DFT results

DD-r2SCANH with spin-orbit coupling run on Ga2HgSe2 [R-3m] finished: computed energy band gap = 2.02 eV
DFT (r2SCAN) run on NbMnCo2 [Imm2] finished: computed energy band gap = 0.00 eV